Computed values

bare (111)-oriented iridium surface, surface Ir atom (bonded to 9 Ir, and to C of the adsorbate; 0.1 Å above the adsorbate-free surface's top heavy atom) beside intact adsorbed CoCp(CO)2, coverage 0.98 per nm²
functional: PBEsol ΔSCF on r2SCAN+rVV10 geometries
remark: its lab check passed, but had no case like this; partly dissociated, with a bond stretched by over 18%; at best metastable, as a reacted form is lower
core-level Ir 4f7/2 binding energy (from the Fermi level, calibrated to one measured line): 60.40 eV
core-level Ir 4f7/2 binding-energy shift (relative to the substrate's own line): -0.41 eV